Computed values

Within r²SCAN, Si$_7$CGe$_6$ (No. 146) is found to have a theoretical largest gap near E$_F$ of 0.839 eV and a theoretical energy of the lowest unoccupied state relative to the highest occupied state of 0.839 eV. Measurements on undoped La2Sn2O7 (pyrochlore, Fd-3m) find a band gap of 4.3 eV. Ta substituting for La in La2Sn2O7 (Fd-3m) (1 in 8) was studied in DD-RSH-CAM (remark: doubtful: the moment doesn't fit the electron count, so bands are partly filled on this k-mesh), where its theoretical largest gap near E$_F$ equals 3.607 eV, its theoretical energy of the lowest unoccupied state relative to the highest occupied state equals 0.000 eV, its net μ$_{spin}$ per cell equals 1.5 μ_B and its largest atomic spin magnetic moment equals 0.467 μ_B.